{"compound": "amorphous SiO2 with 4.1 OH per nm²", "system": "reaction O-H* + Ti(NMe2)4 → O-Ti(NMe2)3* + HNMe2 (Ti(NMe2)4 = tetrakis(dimethylamido)titanium), 1.45 nm² cell", "method": "rev-vdW-DF2//r2SCAN+rVV10", "remark": "r2SCAN+rVV10 missed its lab check on barriers; a higher saddle may lie on the way; an unconfirmed saddle; one patch of a glass that a learned potential made; the saddle may be that of another motion; the slab has a lower form", "transition-state energy referenced to the reactants at infinite separation [eV]": -1.20, "maximum barrier from a local minimum on the reaction path [eV]": 0.03}
{"compound": "amorphous Si3N4, surface groups: 4.3 NH2/nm² + 4.3 NH/nm²", "system": "reaction [C2H3O2]* + Ru(EtCp)(NC4H4) → EtCp* + [C2H3O2]Ru(NC4H4) (Ru(EtCp)(NC4H4) = (ethylcyclopentadienyl)(pyrrolyl)ruthenium) at a full inhibitor layer of acetic acid (bound by AcOH + NH2* → C2H3O2* + NH3; 4.3 per nm²), slab cell with a surface area of 1.16 nm²", "method": "HSE06-D3(BJ)//r2SCAN+rVV10", "remark": "not checked against measurements; from a constrained structure, not a true saddle; its edge-sharing tetrahedra may be unusually reactive; one patch of a glass that a learned potential made; the slab has a lower form", "transition-state energy referenced to the reactants at infinite separation [eV]": 4.88, "transition-state energy relative to the adsorbed state [eV]": 5.79}
{"compound": "amorphous Al2O3 surface with an OH density of 7.2 nm⁻²", "system": "reaction MoCl5 → MoCl4* + Cl* at a full inhibitor layer of dichlorodimethylsilane (bound by SiMe2Cl2 + H* → SiC2H6Cl* + HCl; 3.6 per nm²), less one molecule per cell,, slab cell with a surface area of 1.11 nm²", "method": "optB88-vdW//r2SCAN+rVV10", "remark": "not checked against measurements; one patch of a glass that a learned potential made; the slab has a lower form", "transition-state energy referenced to the reactants at infinite separation [eV]": 0.42, "transition-state energy relative to the adsorbed state [eV]": 1.29, "ΔE‡ shift of the TS level by the inhibitor (inhibited − uninhibited, best site on each) [eV]": 2.00}
{"compound": "amorphous HfO2 with 6.7 OH per nm²", "system": "reaction MoO2Cl2 → MoO2Cl* + Cl* at a full inhibitor layer of acetylacetone (enol) (bound by Hacac + OH* → C5H7O2* + H2O; 3.3 per nm²), less one molecule per cell,, 1.19 nm² cell", "method": "ωB97M-V//r2SCAN+rVV10", "remark": "not checked against measurements; from a constrained structure, not a true saddle; one patch of a glass that a learned potential made; the top may be a constrained point on the way into the layer", "transition-state energy referenced to the reactants at infinite separation [eV]": 0.06, "ΔE‡ shift of the TS level by the inhibitor (inhibited − uninhibited, best site on each) [eV]": 1.66}